Computed values

Compound	Space group	System	Theory	Remark	Result
C2CdN2S2	P21/c, #14	-	PBEsol+D3(BJ)+U	-	theoretical min. direct gap 2.929 eV
GeSn2Te3	P-3m1	-	optB88-vdW	-	cell volume per atom 32.4 Å³ per atom
GaTi3Zn2	P-3m1, #164	constrained to the Sc3Zn2Ga lattice	PBEsol+DMFT	-	largest long-lived d-shell local moment in the paramagnetic state 0.461 μ_B; largest equal-time local magnetic moment of any d shell 1.774 μ_B; quasiparticle mass enhancement factor m*/m_b 1.468
HSnZr3	Pm-3m, #221	-	PBEsol+SOC	-	D(E) averaged from about 0.2 eV below to about 0.2 eV above E_F 1.129 states/eV per atom
ScTaTi2P2	I4mm	-	r2SCAN-L	-	theoretical band gap E_g 0.00 eV
Zn4In3HgAl4	I4mm	-	GGA-PBEsol	-	bulk modulus K 65 GPa
L12 Pt3Ti	Pm-3m	-	HSE06	-	theoretical band gap E_g 0.00 eV
MgS2Se2Zn3	Pm, #6	-	SevenNet-0+D3(BJ) (machine-learned potential)	-	cell volume per atom 21.8 Å³ per atom
BiIn4Sb3	P-43m, #215	[001] axis strained uniaxially by +0.8%	GGA-PBEsol	-	softest optical mode frequency at q = 0 (negative if unstable) 29.46 cm^-1
AsCdInS	R3m, #160	constrained to the CdInPS lattice	r²SCAN	without LO-TO splitting	highest optical phonon frequency at Γ 295 cm^-1
RuTa2	I4/mmm, #139	-	GGA-PBEsol	-	basal-plane ρλ 7.021 10⁻¹⁶ Ω m²; (ρλ)_c 10.91 10⁻¹⁶ Ω m²
As2Ga2In2PSb	Pm, #6	-	r²SCAN	-	ΔE_f -0.33 eV atom⁻¹